[PBEsol on r2SCAN+rVV10 geometries] vacuum-separated HfO2 (101) slab containing 8 cation planes and constructed from the non-centrosymmetric orthorhombic structure (space group Pca2_1), polarization along c, 2 F⁻ adsorbed on the positive surface and 2 O replaced by F on the negative surface per 36 Å² cell (remark: not checked against measurements; includes the effect of the field from its faces' net charge; it may have no barrier to the lower form; only metastable): slab excess energy over the bulk crystal and isolated HF and H2O at 0 K, divided by the combined area of both faces = 0.827 J m-2, total energy referenced to the monoclinic (P21/c) bulk crystal and isolated HF and H2O at T = 0 K = 294.7 meV per cation, energy of reaction of HF with the clean slab to give surface charges and H2O, per charge pair (negative if downhill) = -2.597 eV
[harmonic transition-state theory on RPBE//rev-vdW-DF2] CH2CHCHC(ads) → CHCHCHC(ads) + H(ads) on the Ni(111) surface: log10(k_1/s⁻¹), forward step, T = 200 °C = 6.3, log10(k_1/s⁻¹), forward step, T = 300 °C = 7.4, log10(k_1/s⁻¹), forward step, T = 400 °C = 8.3, lg(k_rev/s⁻¹) at 300 °C, site-normalised, unit coverages = 8.0
[transition-state theory on optB88-vdW//r2SCAN+rVV10 (no better than guessing on published processes)] bare TiN(100) versus amorphous SiO2 with 4.1 OH per nm², initial uptake of MoCl5 after the inhibitor thiophene (100 Pa; a layer with a one-molecule gap in each cell wherever it stays), precursor partial pressure 10 Pa (remark: r2SCAN+rVV10 missed its lab check on sticking probabilities; first steps on ideal surfaces, not a film's selectivity; one patch of a glass that a learned potential made; the slab has a lower form; this approach missed its lab check on selectivity; uptake on SiO2 may be too low; uptake on TiN(100) is rough): lg of the uptake rate on TiN(100) relative to that on SiO2, at 250 °C = 0.0, lg of the uptake rate on TiN(100) relative to that on SiO2, at 400 °C = 0.4, lg of the uptake rate on TiN(100) relative to that on SiO2, at 550 °C = 1.0
[HSE06 on r2SCAN geometries] interstitial Li in amorphous CaMgSi2O6, charge state +1, E_F at midgap, averaged over the lowest-energy site of each cell (remark: not checked against measurements; a learned potential made the glass): E_sol (ref. free Li atom) = -3.84 eV
[scalar-relativistic r2SCAN] isolated neutral Sb–Ta atom pair, lowest unrestricted SCF solution located (remark: spin-contaminated, so the true ground state's may differ): difference between the numbers of majority- and minority-spin electrons at 0.5 Å = 0.00, difference between the numbers of majority- and minority-spin electrons at 1.4 Å = 2, difference between the numbers of majority- and minority-spin electrons at 1.5 Å = 2, difference between the numbers of majority- and minority-spin electrons at 1.6 Å = 2
[LAK on r2SCAN geometries] InGaZnO4 (amorphous, low density, 5.53 g/cm³), O atom (bonded to 1 Ga and 2 Zn; 3.51 Å from the defect) at an O vacancy holding one H (charge -1; as H on metal; the missing O was bonded to 1 In and 2 Zn; nearest metals Zn at 1.2 Å, In at 1.9 Å, Zn at 2.1 Å, Ga at 3.1 Å and Zn at 3.7 Å) (remark: such values missed their lab check; a learned potential made the glass; metals trap two of the electrons, and in HSE06 such forms are almost never as stable as charge +1; includes a lasting rearrangement of the glass): ¹⁷O quadrupolar coupling constant C_Q = 5.03 MHz
[ωB97M-V//ωB97X-D3(BJ)] gas-phase dissociation ZnF(acac)⁻ → ZnF + acac⁻, acac: acetylacetonato (remark: not checked against measurements): 0 K dissociation energy = 1.86 eV
[optB88-vdW//rev-vdW-DF2] CH2CH* dissociation to C2H2* and H* on the Mo/N termination of β-Mo2N(001) (remark: not checked against measurements): ΔE of reaction with adsorbates at infinite separation = 0.00 eV
[r2SCAN+rVV10//rev-vdW-DF2] reaction RhCp(CO)2* + O* → RhCp(CO)* + CO2* on Rh(211) (remark: this method puts whole depositions too far uphill; a bond is so stretched that an adsorbate may be little more than its pieces; the slab's lower magnetic state isn't used): ΔE of reaction with adsorbates at infinite separation = 0.14 eV
[transition-state theory on optB88-vdW//r2SCAN+rVV10] bare Cu(111), reaction Hf(NMe2)4 → C8H23HfN4* + H* (by C-H scission; Hf(NMe2)4 = tetrakis(dimethylamido)hafnium) at a full inhibitor layer of methanesulfonic acid (bound by MeSO3H → CH3SO3* + ½ H2; 5.4 per nm²), less one molecule per cell,, 1.48 nm² cell, gas at 10 Pa (remark: not checked against measurements; an unconfirmed saddle; the inhibitors move aside, over an unknown barrier; the reference layer relaxed to a lower form; with estimated vibrations): Arrhenius activation energy referenced to the adsorbed state at 250 °C = 0.47 eV, log10 k_fwd (k_fwd in s⁻¹, adsorbed reactant) at 250 °C = 8.5, log10 of the rate constant of the reverse reaction in s⁻¹ at 250 °C = 3.9, base-10 logarithm of the reactive sticking coefficient, 250 °C = -0.2
[r2SCAN + Boltzmann transport with a constant relaxation time] antiperovskite La3AlN [Pm-3m], r2SCAN-relaxed structure (remark: this method missed its lab check on Hall coefficients for a constant mean free path; without dispersion, so weakly bound layers or chains may lie too far apart): low-field Hall coefficient R_0 at T = 295 K = -2.40 ×10⁻¹⁰ m³/C
[LDA on r2SCAN+rVV10 geometries] ferroelectric Pca2_1 ZrO2(001) film sandwiched between Rh(111) electrodes under short-circuit conditions, t_FE = 8 cation layers, Rh (fcc) strained to the FE, abrupt interfaces, single domain, P referenced to Fm-3m fluorite (remark: the same calculation in HSE06 missed its lab check): n-type Schottky barrier with polarisation pointing away from the interface = 1.73 eV, electron SBH at the interface on the head side of the polarization vector = 2.06 eV, hole barrier height for polarization directed away from the interface = 2.08 eV, φ_Bp at the interface where P points from the film into the electrode = 1.75 eV
[B2GP-PLYP-D3(BJ)//ωB97X-D3(BJ)] ionizing electron–SiH3OO collision producing O2 + SiH3⁺ + 2e in the gas phase, parent molecule: silylperoxyl radical (remark: not checked against measurements): thermochemical threshold at 0 K = 9.99 eV
[transition-state theory on ωB97M-V//r2SCAN+rVV10] SiO2(101) surface (α-cristobalite) bearing 4.9 OH/nm² as single silanols, reaction O-TaCl4* + BH3 → O-TaHCl3* + BH2Cl (ligand swap with a co-reactant; following O-H* + TaCl5 → O-TaCl4* + HCl; the grafted Ta is bonded to one O and one OH of the surface), 1.63 nm² surface cell (remark: not checked against measurements; the products lie above the transition state; the saddle may be that of another motion): log₁₀ of the rate of crossing the barrier from the gas, per free site, in s⁻¹, at p = 1 Torr and T = 100 °C = 0.8, log₁₀ of the rate of crossing the barrier from the gas, per free site, in s⁻¹, at p = 1 Torr and T = 200 °C = 1.5, log₁₀ of the rate of crossing the barrier from the gas, per free site, in s⁻¹, at p = 1 Torr and T = 300 °C = 2.0, log₁₀ of the rate of crossing the barrier from the gas, per free site, in s⁻¹, at p = 1 Torr and T = 400 °C = 2.4, log10[k(100 °C)/s⁻¹], starting from the adsorbed state = 2.6, log10[k(200 °C)/s⁻¹], starting from the adsorbed state = 5.2
[rev-vdW-DF2//r2SCAN+rVV10] initially bare GaAs(110), after adsorbing 8.9 Cl per nm², reaction Cl(g) → Cl(surface), 1.35 nm² cell (remark: r2SCAN+rVV10 missed its lab check on metals; a rebuilt layer, which a real surface needn't reach): cumulative average reaction energy up to this coverage, starting from zero = -3.06 eV
[ωB97M-V/SMD//B3LYP-D4] the aqueous cleavage of the Si-N bond of Si(OH)3-N(SiH3)2 (a cluster model of silicon nitride) by water (helped by H2SO4), 3 further explicit waters, etchant at 1 mol/L, its parts already together, associative path (remark: this method missed its lab check): electronic energy of the exit-channel complex relative to the separated-reactant asymptote = -65.6 kJ mol⁻¹